DFT results

PBEsol on rescaled r2SCAN geometries run on OsAl in Pm-3m, freestanding 0.42-nm-thick (110)-oriented thin film, number of atomic layers N = 2 finished: Fermi-level DOS per atom = 1.10 states/(eV atom)
RPBE//rev-vdW-DF2 run on reaction 3 MoO2Br2(g) + (CH3)3CNH2(g) → MoN(s) + 2 MoOBr3(g) + 4 CO(g) + 11/2 H2(g) (remark: this method missed its lab check, putting depositions too far uphill) finished: electronic energy of reaction = 8.71 eV, reaction free energy ΔG(T = 200 °C, pi = 1 bar for each gas) = 2.40 eV, reaction free energy ΔG(T = 300 °C, pi = 1 bar for each gas) = 1.36 eV, reaction free energy ΔG(T = 400 °C, pi = 1 bar for each gas) = 0.32 eV